DFT results

compound & symmetry & method & result \\
\hline
GaAlBP3 & P3m1 & LDA & elastic constant C13 56.88 GPa; elastic constant C33 253.2 GPa; elastic constant C44 52.38 GPa; Poisson's ratio (Hill average) 0.256; Vickers hardness (empirical estimate) 9.177 GPa; longitudinal speed of sound in a polycrystal 7.566 km/s \\
Ge3Si11 & I-4m2 & PBEsol & elastic constant C13 58.20 GPa; elastic constant C33 147.8 GPa; elastic constant C44 71.54 GPa; Poisson's ratio (Hill average) 0.225; Vickers hardness (empirical estimate) 8.996 GPa; longitudinal speed of sound in a polycrystal 7.429 km/s \\
InSbSSe2 & P3m1 & LDA & elastic constant C13 21.04 GPa; elastic constant C33 49.23 GPa; elastic constant C44 10.09 GPa; Poisson's ratio (Hill average) 0.311 \\
KCu3SSe & P3m1 & PBEsol & elastic constant C13 13.16 GPa; elastic constant C33 18.57 GPa; elastic constant C44 15.04 GPa; Poisson's ratio (Hill average) 0.250; longitudinal speed of sound in a polycrystal 2.969 km/s; transverse speed of sound in a polycrystal 1.714 km/s \\
Ca3ZnN2O & P4/mmm & PBEsol & elastic constant C13 50.33 GPa; elastic constant C33 237.9 GPa; elastic constant C44 38.68 GPa; Poisson's ratio (Hill average) 0.256; longitudinal speed of sound in a polycrystal 6.816 km/s; transverse speed of sound in a polycrystal 3.902 km/s \\
KN3 & R-3m & PBEsol & elastic constant C13 15.88 GPa; elastic constant C33 50.05 GPa; elastic constant C44 2.98 GPa; Poisson's ratio (Hill average) 0.377; longitudinal speed of sound in a polycrystal 3.804 km/s; transverse speed of sound in a polycrystal 1.693 km/s \\
CsLi2As & R-3m & PBEsol & elastic constant C13 0.54 GPa; elastic constant C33 39.26 GPa; elastic constant C44 4.76 GPa; Poisson's ratio (Hill average) 0.226 \\
MgCd3S2Se2 & R3m & PBEsol & elastic constant C13 38.78 GPa; elastic constant C33 86.67 GPa; elastic constant C44 14.01 GPa; Poisson's ratio (Hill average) 0.365; longitudinal speed of sound in a polycrystal 4.049 km/s; transverse speed of sound in a polycrystal 1.867 km/s \\
LiSrP & P4/nmm & HISS+SOC & elastic constant C13 32.58 GPa; elastic constant C33 65.00 GPa; elastic constant C44 37.74 GPa; Poisson's ratio (Hill average) 0.210; longitudinal speed of sound in a polycrystal 5.439 km/s; transverse speed of sound in a polycrystal 3.295 km/s \\
TiPtPd2 & P4/mmm & PBEsol & elastic constant C13 168.2 GPa; elastic constant C33 342.6 GPa; elastic constant C44 137.4 GPa; Drude plasma energy (mean over directions) 2.629 eV; Drude plasma energy (in the basal plane) 2.683 eV; Drude plasma energy (along c) 2.517 eV \\
CsK2AgO2 & I4/mmm & PBEsol & elastic constant C13 22.35 GPa; elastic constant C33 67.74 GPa; elastic constant C44 4.85 GPa; Poisson's ratio (Hill average) 0.349; longitudinal speed of sound in a polycrystal 3.341 km/s; transverse speed of sound in a polycrystal 1.610 km/s \\
K2CdSiS4 & I-42m & PBEsol & elastic constant C13 10.55 GPa; elastic constant C33 95.93 GPa; elastic constant C44 8.67 GPa; Poisson's ratio (Hill average) 0.290; longitudinal speed of sound in a polycrystal 3.897 km/s; transverse speed of sound in a polycrystal 2.119 km/s \\